Relaxed structures from a DFT study of the etch step SF6(g) → 2 F (each on 1 Ti) + SF4 (on 1 Ti), where the SF4 is held only through its F, with no bond from its S to the surface (SF6 breaking its S-F bond) on bare TiC(100)

They can include metastable forms and reference structures, such as a clean host or a free molecule. Learned potentials proposed many of the starting structures, and made any amorphous part.

A slab (C52F6STi52), relaxed in r2SCAN+rVV10 with the first 52 atoms held:
111
Lattice="11.0156 0 0 0 11.0156 0 0 0 25" pbc="T T F"
C 0 0 6
Ti 2.118 0.424 6
C 4.237 0.847 6
Ti 6.355 1.271 6
C 8.473 1.695 6
Ti 10.592 2.118 6
C 1.695 2.542 6
Ti 3.813 2.966 6
C 5.931 3.389 6
Ti 8.05 3.813 6
C 10.168 4.237 6
Ti 1.271 4.66 6
C 3.389 5.084 6
Ti 5.508 5.508 6
C 7.626 5.931 6
Ti 9.745 6.355 6
C 0.847 6.779 6
Ti 2.966 7.203 6
C 5.084 7.626 6
Ti 7.203 8.05 6
C 9.321 8.473 6
Ti 0.424 8.897 6
C 2.542 9.321 6
Ti 4.66 9.745 6
C 6.779 10.168 6
Ti 8.897 10.592 6
Ti 0 0 8.16
C 2.118 0.424 8.16
Ti 4.237 0.847 8.16
C 6.355 1.271 8.16
Ti 8.473 1.695 8.16
C 10.592 2.118 8.16
Ti 1.695 2.542 8.16
C 3.813 2.966 8.16
Ti 5.931 3.389 8.16
C 8.05 3.813 8.16
Ti 10.168 4.237 8.16
C 1.271 4.66 8.16
Ti 3.389 5.084 8.16
C 5.508 5.508 8.16
Ti 7.626 5.931 8.16
C 9.745 6.355 8.16
Ti 0.847 6.779 8.16
C 2.966 7.203 8.16
Ti 5.084 7.626 8.16
C 7.203 8.05 8.16
Ti 9.321 8.473 8.16
C 0.424 8.897 8.16
Ti 2.542 9.321 8.16
C 4.66 9.745 8.16
Ti 6.779 10.168 8.16
C 8.897 10.592 8.16
C 0 0 10.321
Ti 2.117 0.423 10.299
C 4.237 0.847 10.32
Ti 6.355 1.271 10.298
C 8.473 1.695 10.32
Ti 10.592 2.118 10.299
C 1.695 2.542 10.32
Ti 3.813 2.966 10.298
C 5.932 3.389 10.321
Ti 8.05 3.813 10.298
C 10.168 4.237 10.32
Ti 1.271 4.661 10.297
C 3.389 5.084 10.32
Ti 5.508 5.508 10.299
C 7.626 5.931 10.32
Ti 9.745 6.355 10.298
C 0.847 6.779 10.32
Ti 2.966 7.203 10.298
C 5.084 7.626 10.32
Ti 7.202 8.049 10.297
C 9.321 8.473 10.319
Ti 0.424 8.898 10.299
C 2.542 9.321 10.321
Ti 4.661 9.745 10.298
C 6.778 10.168 10.319
Ti 8.898 10.592 10.299
Ti -0.001 0 12.407
Ti 4.237 0.847 12.4
Ti 8.473 1.694 12.4
Ti 1.694 2.543 12.398
Ti 5.932 3.389 12.4
Ti 10.169 4.236 12.398
Ti 3.389 5.084 12.4
Ti 7.626 5.931 12.4
Ti 0.847 6.779 12.4
Ti 5.084 7.626 12.4
Ti 9.32 8.474 12.397
Ti 2.542 9.321 12.4
Ti 6.779 10.168 12.397
C 2.119 0.424 12.503
C 6.356 1.27 12.504
C 10.593 2.122 12.497
C 3.813 2.966 12.503
C 8.05 3.813 12.504
C 1.271 4.661 12.503
C 5.508 5.508 12.503
C 9.745 6.356 12.502
C 2.966 7.203 12.503
C 7.203 8.05 12.503
C 0.423 8.896 12.503
C 4.66 9.744 12.503
C 8.896 10.59 12.494
F 10.887 0.16 15.174
F 8.936 1.244 15.402
F 9.054 10.074 15.816
S 9.819 0.328 16.338
F 10.59 1.601 16.844
F 10.704 10.435 17.265
F 8.767 0.497 17.492
